First-principles data

Compound; Symmetry; Theory; Result
gold calcium bismuth antimonide Au2Ca2BiSb; P-4m2; DFT (r2SCAN); "crystal density 8.370 g/cm^3; average nearest-neighbor distance 2.949 Å; Bi–neighbour distance averaged over the 4 closest atoms 2.995 Å; Sb–neighbour distance averaged over the 4 closest atoms 2.925 Å"
scandium gallium aluminum nitride ScGa4AlN6; P3m1; DFT (r2SCAN); "crystal density 5.142 g/cm^3; average nearest-neighbor distance 1.947 Å; unit cell dimension a 3.216 Å; c lattice constant 15.68 Å; ⟨d⟩ from the Sc site to its 4 NNs 2.044 Å"
barium strontium calcium sulfide BaSrCa2S4; Cmmm; DFT (r2SCAN); "crystal density 3.330 g/cm^3; average nearest-neighbor distance 2.970 Å; unit cell dimension a 8.497 Å; b-axis length 11.99 Å; c lattice constant 4.241 Å; Sr–neighbour distance averaged over the 6 closest atoms 2.941 Å"
Hg8S6SeTe; R3m; DFT (r2SCAN); "crystal density 7.548 g/cm^3; average nearest-neighbor distance 2.593 Å; unit cell dimension a 4.266 Å; c lattice constant 83.92 Å; ⟨d⟩ from the Hg site to its 4 NNs 2.619 Å"